compound; space group; method; result; observed
MgSO4; Pc, #7; DFT-PBE; "density 1.88 g/cm³; energy above competing phases 10 meV/atom; cohesive energy 4.75 eV/atom"; "MgSO4 (orthorhombic, Cmcm): density = 2.96 g/cm³; MgSO4 (phase not stated): cohesive energy = 2708.1 kJ/mol (298 K)"
Mo3SeS3; R-3, #148; r2SCAN+rVV10; magnetic moment 0.00 μB per atom; -